{"compound": "clean (0001) surface of ruthenium", "system": "reaction Mo(MeCp)(CO)2(NO) → Mo(MeCp)(CO)(NO)* + CO* (Mo(MeCp)(CO)2(NO) = dicarbonyl(methylcyclopentadienyl)(nitrosyl)molybdenum), 1.01 nm² cell, gas at 10 Pa", "method": "transition-state theory on rev-vdW-DF2//r2SCAN+rVV10", "remark": "this method missed its lab check on sticking probabilities; a structure isn't fully relaxed", "Arrhenius activation energy of the reaction from the adsorbed state (250 °C) [eV]": 0.51, "log10 of the rate constant of the reaction from the adsorbed state in s⁻¹ (250 °C)": 8.8, "log10 of the reverse rate constant in s⁻¹ (250 °C)": 3.3, "log10 of the reaction probability per collision (250 °C)": 0.0}
{"compound": "amorphous Si3N4 with 4.3 NH2 and 4.3 NH per nm²", "system": "reaction N-H* + MoO2Cl2 → N-MoO2Cl* + HCl at a full inhibitor layer of butanoic acid (bound by nPrCOOH + NH2* → C4H7O2* + NH3; 4.3 per nm²), 1.16 nm² cell, gas at 10 Pa", "method": "transition-state theory on r2SCAN+rVV10", "remark": "not checked against measurements; its edge-sharing tetrahedra may be unusually reactive; one patch of a glass that a learned potential made; the slab has a lower form; with estimated vibrations", "Arrhenius activation energy of the reaction from the adsorbed state (400 °C) [eV]": 1.50, "log10 of the prefactor of the reaction from the adsorbed state in s⁻¹ (400 °C)": 13.2, "log10 of the rate constant of the reaction from the adsorbed state in s⁻¹ (400 °C)": 2.0, "log10 of the reverse rate constant in s⁻¹ (400 °C)": 7.6, "Arrhenius activation energy of desorption of the gaseous product (400 °C) [eV]": 0.49, "log10 of the prefactor of desorption of the gaseous product in s⁻¹ (400 °C)": 15.3}
{"compound": "a-SiO2 slab with 4.1 surface OH per nm²", "system": "reaction O-H* + Ru(EtCp)(dmpd) → O-Ru(EtCp)* + Hdmpd (Ru(EtCp)(dmpd) = (2,4-dimethylpentadienyl)(ethylcyclopentadienyl)ruthenium) at a full inhibitor layer of (dimethylamino)trimethylsilane (bound by SiMe3(NMe2) + H* → SiC3H9* + C2H7N; 2.8 per nm²), less one molecule per cell,, 1.45 nm² cell, gas at 10 Pa", "method": "transition-state theory on ωB97M-V//r2SCAN+rVV10", "remark": "not checked against measurements; from a constrained structure, not a true saddle; one patch of a glass that a learned potential made; the slab has a lower form; the top may be a constrained point on the way into the layer; with estimated vibrations", "Arrhenius activation energy of the reaction from the adsorbed state (250 °C) [eV]": 1.73, "log10 of the rate constant of the reaction from the adsorbed state in s⁻¹ (250 °C)": -3.3, "log10 of the reverse rate constant in s⁻¹ (250 °C)": 3.7, "log10 of the reaction probability per collision (250 °C)": -14.6}
{"compound": "a-Al2O3 slab with 7.2 surface OH per nm²", "system": "reaction OH* + triazole → C2H2N3* + H2O (triazole = 1,2,4-triazole), 1.11 nm² cell, gas at 10 Pa", "method": "transition-state theory on ωB97M-V//r2SCAN+rVV10", "remark": "r2SCAN+rVV10 missed its lab check on sticking probabilities; a lower path may exist; includes a surface proton's move; one patch of a glass that a learned potential made; other bonds change too; the slab has a lower form", "Arrhenius activation energy of the reaction from the adsorbed state (250 °C) [eV]": 1.03, "log10 of the rate constant of the reaction from the adsorbed state in s⁻¹ (250 °C)": 2.2}
{"compound": "amorphous HfO2 with 6.7 OH per nm²", "system": "reaction Ru(dmbd)(CO)3 → Ru(dmbd)(CO)2* + CO (Ru(dmbd)(CO)3 = tricarbonyl(2,3-dimethylbutadiene)ruthenium), 1.19 nm² cell, gas at 10 Pa", "method": "transition-state theory on HSE06-D3(BJ)//r2SCAN+rVV10", "remark": "r2SCAN+rVV10 missed its lab check on sticking probabilities; one patch of a glass that a learned potential made; other bonds change too; the saddle may be that of another motion", "Arrhenius activation energy of the reaction from the adsorbed state (250 °C) [eV]": 1.94, "log10 of the rate constant of the reaction from the adsorbed state in s⁻¹ (250 °C)": -5.5, "log10 of the reverse rate constant in s⁻¹ (250 °C)": 6.9, "log10 of the reaction probability per collision (250 °C)": -12.3}